Sn4V6YGe2 (space group P6/mmm, #191) | r2SCAN | N(E_F) including spin-orbit coupling 0.46 per eV per atom
La2Ru3Ir (space group R-3m) | r2SCAN | N(E_F) including spin-orbit coupling 0.96 per eV per atom | cohesive energy with SOC 5.70 eV/atom
Ti2Y2O5Te2 (space group I4/mmm, #139) | r²SCAN+rVV10 | N(E_F) including spin-orbit coupling 0.17 per eV per atom
Zr2PTe (space group R3m) | r2SCAN | N(E_F) including spin-orbit coupling 0.52 per eV per atom
Y3Pd2Sn4 (space group C2/m) | r2SCAN | N(E_F) including spin-orbit coupling 0.57 per eV per atom
Sc6C2Sb3 (space group I4/mmm, #139) | r2SCAN | N(E_F) including spin-orbit coupling 0.35 per eV per atom
Y5IrIn2 (space group Pnma) | r2SCAN | N(E_F) including spin-orbit coupling 0.54 per eV per atom
HoPdBi (space group F-43m) | r2SCAN | N(E_F) including spin-orbit coupling 0.015 per eV per atom
CuBaSb2Te4 (space group Cmcm, #63) | r²SCAN+rVV10 | N(E_F) including spin-orbit coupling 0.17 per eV per atom
Ta3GaSi (space group Cmmm) | r2SCAN | N(E_F) including spin-orbit coupling 0.27 per eV per atom
Cu2Pt5Pd2 (space group C2/m, #12) | r2SCAN | N(E_F) including spin-orbit coupling 1.10 per eV per atom
BiInBa2As (space group P2_1/m, #11) | r²SCAN+rVV10 | N(E_F) including spin-orbit coupling 0.55 per eV per atom
PtRuCrW (space group Pmmm, #47) | r2SCAN | N(E_F) including spin-orbit coupling 0.48 per eV per atom | cohesive energy with SOC 5.69 eV/atom
Pt5La2B (space group I4mm, #107) | r2SCAN | N(E_F) including spin-orbit coupling 0.24 per eV per atom | cohesive energy with SOC 5.89 eV/atom
ScCrCo2Sb2 (space group Pmn21) | r2SCAN | N(E_F) including spin-orbit coupling 0.47 per eV per atom
La2RhIr3P4 (space group P-4m2) | r2SCAN | N(E_F) including spin-orbit coupling 0.53 per eV per atom | cohesive energy with SOC 5.73 eV/atom
Au2Nb2Ta (space group I4/mmm, #139) | r2SCAN | N(E_F) including spin-orbit coupling 0.71 per eV per atom
Ga2Zr3Hf (space group Fmm2, #42) | r2SCAN | N(E_F) including spin-orbit coupling 0.84 per eV per atom
LaBaI4 (space group C2/c, #15) | r²SCAN+rVV10 | N(E_F) including spin-orbit coupling 0.015 per eV per atom
MoTa2Sr3O9 (space group P-3m1, #164) | r²SCAN+U | N(E_F) including spin-orbit coupling 0.13 per eV per atom
ZrIrP (space group P21/m) | r2SCAN | N(E_F) including spin-orbit coupling 0.28 per eV per atom | cohesive energy with SOC 6.35 eV/atom
Sn2Ga4In3 (space group P-1, #2) | r2SCAN | N(E_F) including spin-orbit coupling 0.38 per eV per atom
Sn2Au2PtSb2 (space group C2/m, #12) | r2SCAN | N(E_F) including spin-orbit coupling 0.44 per eV per atom
Os2Ac3O10 (space group C2/m, #12) | r2SCAN | N(E_F) including spin-orbit coupling 0.29 per eV per atom
AuCuPd2 (space group P4/mmm, #123) | r2SCAN | N(E_F) including spin-orbit coupling 0.62 per eV per atom
MnSn2 (manganese distannide) (space group I4/mcm, #140) | r2SCAN | N(E_F) including spin-orbit coupling 0.44 per eV per atom
Hf2TiCo2Pd2As4 (space group Pm) | r2SCAN | N(E_F) including spin-orbit coupling 0.51 per eV per atom
Sn2Rh3La (space group Imma, #74) | r2SCAN | N(E_F) including spin-orbit coupling 0.18 per eV per atom
Au2Ag2Ca3 (space group Cmmm, #65) | r2SCAN | N(E_F) including spin-orbit coupling 0.44 per eV per atom
Bi2Sn9Ba3 (space group Immm, #71) | r2SCAN | N(E_F) including spin-orbit coupling 0.43 per eV per atom
Sc2BiTe (space group R-3m) | r²SCAN+rVV10 | N(E_F) including spin-orbit coupling 0.55 per eV per atom
Au14CuMg (space group P4/mmm, #123) | r2SCAN | N(E_F) including spin-orbit coupling 0.28 per eV per atom